Compound	Symmetry	Theory	Remark	Formation enthalpy [eV atom⁻¹]
Cd2Hg2SSe3	#156	r2SCAN	-	-0.5
Fe2PdAl3	P-3m1	HSE06	doubtful: a missing or small moment may come from starting with too little spin, or none	-0.3
ordered Sn0.5Ge0.2Si0.3	#44	HSE06	doubtful: it includes the strain energy of another functional's geometry	0.1
Ag3PSe4	Pmn21	LAK	doubtful: it includes the strain energy of another functional's geometry	-0.2
TiPdP	#189	r2SCAN	-	-1.0
PtNiCuAl3	#99	vdW-DF2	-	-0.6
In4BiP3	P-43m	PBEsol	-	-0.1
zirconium germanate	#141	PBEsol	-	-2.6
Pt5Mg	#123	PBEsol	-	-0.3
YZrLi2	#225	TM	-	0.3
FrRbK2OCl2	#107	r2SCAN	-	-1.8
La2CoNi5Cu4	#65	PET-OMat-S (machine-learned potential)	-	-0.2
In4P2AsSb	#156	PBEsol	-	-0.1
KLaO2	#194	SevenNet-0 (machine-learned potential)	-	-2.7
InGa2AlP4	#111	PBEsol	-	-0.4
stannite copper cadmium tin sulfide	-	PET-OMAD-S (machine-learned potential)	-	-0.4
In2Al5Sb7	#160	HSE06	-	-0.3
ScHBr2	P63/mmc	r²SCAN+D3(BJ)	-	-1.7
Hf4NbVC6	#12	HSE06	-	-0.9
Zr4Ag3In	#123	LDA	-	-0.2
TaMo	#12	r2SCAN	-	-0.2
ZrCo2BSi	I4mm	r²SCAN+rVV10	-	-0.7
VNbRh6	#123	r2SCAN	-	-0.5
Zr2NiSi2	#71	MACE-MPA-0 (machine-learned potential)	-	-0.9